Calculated properties

crystal  space group  system  theory  remark  surface energy per unit area [J/m2]
CdZnS2 (102) surface  I-42d  -  r2SCAN+rVV10  -  0.6
TiFeIrAl (331) surface  F-43m  non-spin-polarized  DFT-r2SCAN  may be polar  3.1